Simulation summary

Hf2V3Co (R-3m), +2% strain along [11-20], no Poisson relaxation by DFT (r2SCAN) => lowest Γ-point phonon frequency excluding acoustic modes (imaginary reported as negative) 94.72 cm-1
MgHgZnSe3 (Pmm2) by PET-OMat-S (machine-learned potential) => lowest Γ-point phonon frequency excluding acoustic modes (imaginary reported as negative) 23.24 cm-1, isotropic average of the lattice thermal conductivity tensor at 300 K 1.758 W/mK, Tr(κL)/3 at 300 K with zero isotopic mass variance 1.794 W/mK
HfTaGaC (P-3m1) by DFT (r2SCAN) => lowest Γ-point phonon frequency excluding acoustic modes (imaginary reported as negative) 58.77 cm-1
YAsO2S (P3m1) by DFT (PBEsol) => lowest Γ-point phonon frequency excluding acoustic modes (imaginary reported as negative) -120.6 cm-1, ⟨ε∞⟩ 8.556, isotropically averaged refractive index n(λ → ∞) 2.925, optical birefringence (extraordinary minus ordinary) -0.052
HfSeTe (P3m1), +3.6% strain along [11-20], no Poisson relaxation by rVV10 => lowest Γ-point phonon frequency excluding acoustic modes (imaginary reported as negative) 15.33 cm-1
hexagonal-diamond Ge (P63/mmc), under biaxial strain of +2.4% in the (11-20) plane, other dimensions fixed by DFT (r2SCAN) => lowest Γ-point phonon frequency excluding acoustic modes (imaginary reported as negative) 61.82 cm-1
Hg2B (P-3m1) by DFT (r2SCAN) => lowest Γ-point phonon frequency excluding acoustic modes (imaginary reported as negative) -96.27 cm-1
AgGaTe2O8 (C2/m) by MACE-MPA-0 (machine-learned potential) => lowest Γ-point phonon frequency excluding acoustic modes (imaginary reported as negative) 39.11 cm-1
Ca2AuAg (P4/mmm) by DFT (LDA) => lowest Γ-point phonon frequency excluding acoustic modes (imaginary reported as negative) 30.21 cm-1
Ti3Ir2NiZn3 (P-62m) by DFT (PBEsol) => lowest Γ-point phonon frequency excluding acoustic modes (imaginary reported as negative) 87.25 cm-1, phonon-limited basal-plane resistivity at 300 K 128.5 uOhm cm, phonon resistivity ρph parallel to c at T = 300 K 95.68 uOhm cm, λ 0.723, electronic mean free path at T = 300 K 2.132 nm
ZrAuAg4 (P6/mmm), keeping the ZrAuZn4 lattice by DFT (PBEsol) => lowest Γ-point phonon frequency excluding acoustic modes (imaginary reported as negative) -90.71 cm-1
SrGeBr6 (Fm-3m) by DFT (PBEsol) => lowest Γ-point phonon frequency excluding acoustic modes (imaginary reported as negative) -41.64 cm-1
ordered In0.375Ga0.625As (R3m) by DFT (r2SCAN) => lowest Γ-point phonon frequency excluding acoustic modes (imaginary reported as negative) 27.35 cm-1, isotropic average of the lattice thermal conductivity tensor at 300 K 16.38 W/mK, lattice thermal conductivity perpendicular to the c axis at 300 K 18.45 W/mK, κL,c(300 K) 12.23 W/mK, Tr(κL)/3 at 300 K with zero isotopic mass variance 16.54 W/mK
MgYScCo2 (I-4m2) by SevenNet-0 (machine-learned potential) => lowest Γ-point phonon frequency excluding acoustic modes (imaginary reported as negative) 102.0 cm-1
AgCd2AlSe4 (I-42m) by DFT (r2SCAN) => lowest Γ-point phonon frequency excluding acoustic modes (imaginary reported as negative) 33.76 cm-1
Ta2CuAl3 (R-3m) by MACE-MPA-0 (machine-learned potential) => lowest Γ-point phonon frequency excluding acoustic modes (imaginary reported as negative) 87.37 cm-1